First-principles data

N2SU2 in P-3m1 was studied in r²SCAN, where its atomic volume equals 17 Å³/atom.

Within r2SCAN+U, Bi3O32V16 in P1 is found to have a bulk modulus B of 151 GPa.